DFT results

At the hybrid DFT (HSE06) level, cadmium incorporated on the copper sublattice (Cd_Cu) in At1 Cu1 O2 Sr2 (#166) (1 out of 4) shows a calculated maximum bandgap in the neighbourhood of the Fermi energy of 1.610 eV, a calculated energy separation between the highest filled and lowest empty states of 0.476 eV, a total spin moment per cell of 1 μB and a maximum local spin moment of 0.174 μB.

According to r2SCAN+SOC, carbon incorporated on the sulfur sublattice (C_S) (4-fold site) in trivanadium tetrasulfide (#176) (1 out of 16) has a DOS within ~0.4 eV of EF of 0.518 states/eV per atom.